Compound; Space group; System; Functional; Remark; Result
m-ZrO2; -; Cl_{O}–Vac_{Zr} complex, charge -1, on the O site with 3 Zr at 2.05 to 2.16 Å; DFT-r2SCAN; -; "Bader partial charge q on one oxygen atom lying 2.0 Å from the defect center -0.92 e; 2-atom average of the O net atomic charge (Bader) at 2.6 Å from the defect center -1.25 e; Bader partial charge q on one zirconium atom lying 2.7 Å from the defect center 2.60 e; Bader partial charge q on one oxygen atom lying 2.8 Å from the defect center -1.28 e; Bader partial charge q on one oxygen atom lying 3.1 Å from the defect center -1.31 e; Bader partial charge q on one zirconium atom lying 3.2 Å from the defect center 2.61 e"
monoclinic HfO2(001) after amination, with bridge-bonded NH2 at 3.8 nm⁻² and bridge-bonded OH at 3.8 nm⁻²; -; "surface O atom (bonded to H and 2 Hf; accepting an H bond from O, donating an H bond to Cl; 0.3 Å below the adsorbate-free surface's top heavy atom) beside reacted HCl (split into Cl (on Hf) and H (on O)), coverage 0.95 per nm²"; r2SCAN on r2SCAN+rVV10 geometries; "the surface is metastable, as it has a lower form; other products may be lower"; "net Bader charge of the oxygen atom in the ground state -1.42 e; Bader charge of O with the core hole (hole charge included) -1.04 e"
cubic Y2O3; -; N_{O}–Vac_{Y} complex, charge +2, on the Y site with 6 O at 2.25 to 2.33 Å; DFT-r2SCAN; -; "Bader partial charge q on one oxygen atom lying 2.0 Å from the defect center -0.75 e; Bader partial charge q on one oxygen atom lying 2.1 Å from the defect center -0.74 e; 2-atom average of the O net atomic charge (Bader) at 2.7 Å from the defect center -1.43 e; 2-atom average of the Y net atomic charge (Bader) at 3.3 Å from the defect center 2.16 e; Bader partial charge q on one oxygen atom lying 3.3 Å from the defect center -1.47 e; Bader partial charge q on one yttrium atom lying 3.4 Å from the defect center 2.16 e"
clean (10-10)-oriented AlN surface; -; "O atom (in C12H10Co2O6; bonded to C; 4.1 Å above the adsorbate-free surface's top heavy atom) of reacted dicobalt hexacarbonyl tert-butylacetylene (rearranged), coverage 0.59 per nm²"; r2SCAN on r2SCAN+rVV10 geometries; "other products may be lower; less sure, as electrons probably drifted into a level that the hole pulls down"; "Bader charge of O with the core hole (hole charge included) -0.69 e; adsorbate Bader electron gain in the core-hole state (overstates charge transfer) 0.31"
beta-Ga2O3; C2/m; Li on Ga's site next to S on O's site, charge -2, on the O site with 3 Ga at 1.84 to 1.94 Å and the Ga site with 4 O at 1.84 to 1.87 Å; DFT-r2SCAN; -; "3-atom average of the O net atomic charge (Bader) at 2.3 Å from the defect center -1.33 e; 2-atom average of the Ga net atomic charge (Bader) at 2.9 Å from the defect center 1.85 e; 2-atom average of the Ga net atomic charge (Bader) at 3.0 Å from the defect center 1.90 e; 2-atom average of the O net atomic charge (Bader) at 3.1 Å from the defect center -1.30 e; 2-atom average of the Ga net atomic charge (Bader) at 3.7 Å from the defect center 1.90 e; 2-atom average of the Ga net atomic charge (Bader) at 3.8 Å from the defect center 1.98 e"
hydroxylated wz-ZnO(0001) (5.6 μ-OH nm⁻²); -; "O atom (in HO2; bonded to O, and to Zn of the surface; accepting an H bond from O) of reacted H2O2 (split into HO2 (on Zn) and H (on O)), coverage 0.92 per nm²"; r2SCAN on r2SCAN+rVV10 geometries; "the slab has an unscreened polarization field; other products may be lower"; net Bader charge of the oxygen atom in the ground state -0.65 e
α-quartz SiO2; -; Al_{Si}–Na_{i} complex, charge 0; DFT-r2SCAN; -; "Bader partial charge q on one oxygen atom lying 3.2 Å from the defect center -1.64 e; 2-atom average of the O net atomic charge (Bader) at 3.4 Å from the defect center -1.64 e; Bader partial charge q on one silicon atom lying 3.5 Å from the defect center 3.25 e; Bader partial charge q on one oxygen atom lying 3.5 Å from the defect center -1.64 e; Bader partial charge q on one silicon atom lying 3.9 Å from the defect center 3.25 e; Bader partial charge q on one silicon atom lying 4.0 Å from the defect center 3.26 e"
hydroxylated α-Al2O3 (0001) facet with bridge-bonded OH at a surface concentration of 15.3/nm²; -; "O atom (in C4H10AlO4; bonded to C and O; accepting an H bond from O) of the adsorbed product of the step O-AlMe(OiPr)* + O3 → O-Al(OiPr)(OOOMe)* (earlier: AlMe2(OiPr) monomer binds at O-H and loses Me as CH4), coverage 0.73 per nm²"; r2SCAN on r2SCAN+rVV10 geometries; "the product may have lower forms; less sure, as electrons probably drifted into a level that the hole pulls down"; "Bader charge of O with the core hole (hole charge included) -0.39 e; adsorbate Bader electron gain in the core-hole state (overstates charge transfer) 0.11"
clean Cu(111); -; O atom (bonded to C and Ti) of intact adsorbed Ti(OiPr)4, coverage 0.67 per nm²; r2SCAN on r2SCAN+rVV10 geometries; "the hole is probably overscreened in this small cell; a charge-transfer final state, so the main line may lie higher"; "Bader charge of O with the core hole (hole charge included) -0.71 e; adsorbate Bader electron gain in the core-hole state (overstates charge transfer) 0.65"
La2O3(0001) (hexagonal, hydroxylated, 10.0 OH/nm²); -; O atom (bonded to C, and to 2 La of the surface) of intact adsorbed acetic acid, coverage 0.83 per nm²; r2SCAN on r2SCAN+rVV10 geometries; "one of several forms of this termination; the surface is metastable, as it has a lower form; at best metastable, as a reacted form is lower; a bond of the surface opens"; net Bader charge of the oxygen atom in the ground state -1.32 e
(001)-oriented anatase TiO2 after surface hydroxylation (4.7 × 10¹⁴ terminal OH groups/cm²); -; "surface O atom (bonded to H and 2 Ti; 1.3 Å below the adsorbate-free surface's top heavy atom) beside intact adsorbed SiCl4, coverage 0.78 per nm²"; r2SCAN on r2SCAN+rVV10 geometries; the real surface's full reconstruction is left out; "net Bader charge of the oxygen atom in the ground state -1.25 e; Bader charge of O with the core hole (hole charge included) -0.99 e"
HfZrO4; Pc, monoclinic; La_{Zr}–Ti_{Hf} complex, polar orthorhombic phase, Hf and Zr in alternate (001) planes, charge -1; DFT-r2SCAN; -; "Bader partial charge q on one oxygen atom lying 0.9 Å from the defect center -1.23 e; Bader partial charge q on one oxygen atom lying 2.1 Å from the defect center -1.25 e; Bader partial charge q on one oxygen atom lying 2.2 Å from the defect center -1.30 e; Bader partial charge q on one oxygen atom lying 2.6 Å from the defect center -1.31 e; Bader partial charge q on one oxygen atom lying 2.7 Å from the defect center -1.29 e; Bader partial charge q on one oxygen atom lying 2.9 Å from the defect center -1.33 e"
amorphous Ta2O5 with a surface OH density of 4.7 nm⁻²; -; "surface O atom (bonded to 2 Ta, and to Al of the adsorbate; 1.9 Å below the adsorbate-free surface's top heavy atom) beside the adsorbed product of the step O-H* + AlCl3 → O-AlCl2* + HCl, coverage 0.79 per nm²"; r2SCAN on r2SCAN+rVV10 geometries; "one small patch, and a learned potential made the glass; the surface is metastable, as it has a lower form; the product may have lower forms"; "net Bader charge of the oxygen atom in the ground state -1.34 e; Bader charge of O with the core hole (hole charge included) -0.81 e"
bare Mo(110); -; "O atom (bonded to 3 Mo of the surface; one of 2 alike) of reacted SO2 (split into 2 × O (on Mo) and S (on Mo)), coverage 0.89 per nm²"; r2SCAN on r2SCAN+rVV10 geometries; other products may be lower; "net Bader charge of the oxygen atom in the ground state -1.08 e; Bader charge of O with the core hole (hole charge included) -0.75 e; adsorbate Bader electron gain in the core-hole state (overstates charge transfer) 0.70"
(2×2) phase of fcc-site O on Ir(111) at 1/4 ML coverage; -; "surface O atom (bonded to Ir, and to Si of the adsorbate; 0.8 Å above the adsorbate-free surface's top heavy atom) beside intact adsorbed SiCl2, coverage 0.98 per nm²"; r2SCAN on r2SCAN+rVV10 geometries; a bond of the surface opens; "net Bader charge of the oxygen atom in the ground state -1.27 e; Bader charge of O with the core hole (hole charge included) -0.83 e"
HfSiO4; I41/amd; vacancy of Hf next to interstitial H, charge -1, atom: O with 1 H at 0.98 Å, 1 Si at 1.64 Å and 1 Hf at 2.28 Å, 1.0 Å from the defect; DFT-r2SCAN; -; "net Bader charge on O in the ground state -1.49 e; defect-induced change in the Bader charge on oxygen -0.01 e"